First-principles data

HSEsol predicts that chalcopyrite MgSnP2 has a theoretical band gap of 2.15 eV.
HSE06 gives AgCrF4 (space group P21/c) a theoretical band gap of 4.02 eV.
r2SCAN+rVV10 gives ordered Mg0.4Hg0.2Zn0.4Se (space group C2, #5) a theoretical band gap of 1.77 eV.
r²SCAN predicts that LiAgGa (space group P63/mmc) has a theoretical band gap of 0.00 eV.
HSE06 gives CaGeO3 (calcium metagermanate) (space group P-1, #2) a theoretical band gap of 5.22 eV.
HSE06 gives Se5 Zr1 (space group Cmcm, #63) (remark: without spin-orbit coupling) a theoretical band gap of 0.00 eV.
r2SCAN+rVV10 predicts that In3GaO6 (space group R3) has a theoretical band gap of 2.07 eV.
G0W0 with spin-orbit coupling gives Au1 P1 Si1 (space group R3m, #160) a theoretical band gap of 1.37 eV.
HSE06 gives schafarzikite-type zinc antimonite a theoretical band gap of 3.70 eV.
HSE06 gives Cu1 Ge1 P1 S1 (space group Pca21, #29) a theoretical band gap of 1.26 eV.
HSE06 gives Ag2 Ge1 Hg1 Se1 Te3 (space group Cm, #8) a theoretical band gap of 0.34 eV.
TASK gives beta-yttrium(III) fluoride a theoretical band gap of 9.92 eV.